Crystal  System  Method  Remark  Oxygen-17 quadrupolar coupling C_Q [MHz]  Asymmetry η_Q of the quadrupole coupling tensor
a-InGaZnO₄ at a low density of 4.75 g/cm³  O atom (bonded to 2 In and 1 Ga; to 2 In and 2 Ga without the defect; 1.58 Å from the defect) at interstitial H (charge -1; as a hydroxyl; nearest metals Ga at 2.4 Å, In at 2.5 Å, In at 2.6 Å, In at 2.8 Å and Ga at 3.0 Å)  DFT (r2SCAN)  such values missed their lab check; a learned potential made the glass; it may ionize in a larger cell; metals trap two of the electrons, and in HSE06 such forms are almost never as stable as charge +1  4.47  0.57